With GFN1-xTB (tight binding), we obtain for In₆PAs₅ in R3 (remark: without LO-TO splitting) a top zone-centre optical mode of 326 1/cm.
With rigid-ion Morse (force field), we obtain for barium titanium tin oxide (Ba₂TiSnO₆) in P4/mmm a bulk modulus of 158 GPa.